transition-state theory on rev-vdW-DF2//r²SCAN+rVV10 (no better than guessing on published processes) gives the initial uptake of HfCl4 after the inhibitor trimethoxy(propyl)silane (100 Pa; a full layer wherever it stays) on a-MoO3 vs. a-SiO2 substrate pair (the former modeling Mo native oxide with 4.1 OH/nm², the latter with 4.1 OH/nm²) (gas-phase precursor at a pressure of 10 Pa) (remark: this method missed its lab check on sticking probabilities; first steps on ideal surfaces, not a film's selectivity; one patch of a glass that a learned potential made; the slab has a lower form; this approach missed its lab check on selectivity; uptake on oxidised Mo is rough) a log₁₀(r(oxidised Mo)/r(SiO2)), T = 150 °C of -0.1, a log₁₀(r(oxidised Mo)/r(SiO2)), T = 250 °C of 0.0 and a log₁₀(r(oxidised Mo)/r(SiO2)), T = 350 °C of 0.2.